orthorhombic Ta$_2$SbO$_7$F in Cmmm by SevenNet-0+D3(BJ) (machine-learned potential) => energy of formation -2.47 eV per atom